{"formula": "trigonal H₂NiO₂", "sg": "P-3m1, No. 164", "case": "2D form, 4-layer", "xc": "rev-vdW-DF2", "net magnetic moment [μB per atom]": 0.4}
{"formula": "β-lithium metagallate", "case": "(100) surface plane, 8.1 Å thick film", "xc": "r2SCAN", "electron affinity [eV]": 3.5}
{"formula": "trigonal ordered Hg₀.₅Zn₀.₅Se₀.₅Te₀.₅", "sg": "P3m1, No. 156", "case": "(11-20) surface plane, 10.8 Å thick film", "xc": "PBEsol", "surface energy [J/m²]": 0.2}
{"formula": "4H-SiC", "sg": "P63mc", "xc": "PBE+D3", "remark": "doubtful: it includes the strain energy of another functional's geometry", "formation energy [eV per atom]": -0.3, "lab value": "formation enthalpy = -0.345 eV/atom (4H)"}
{"formula": "rhombohedral MgBeZn₂S₄", "sg": "R3m, No. 160", "case": "point defect V(Mg)⁰, supercell size: 32 atoms", "xc": "PBEsol+D3", "remark": "doubtful: the moment doesn't fit the electron count, so bands are partly filled on this k-mesh", "net spin moment of the cell [μB]": 0.857, "largest spin moment on one atom [μB]": 0.261}
{"formula": "monoclinic W₂MoSiGe₅", "sg": "C2, No. 5", "xc": "PBEsol", "volume [Å³ per atom]": 15}
{"formula": "LaI3", "sg": "R-3", "case": "sheet, 2 layers", "xc": "r²SCAN+D3(BJ)", "ionization potential [eV]": 7.1}
{"formula": "θ-Al2O3", "sg": "C2/m", "case": "(100) surface, 17.2 Å film", "xc": "rigid-ion Morse (force field)", "surface energy [J/m²]": 1.7, "lab value": "Al2O3 (phase not stated): mean surface energy = 0.905 J/m² (face)"}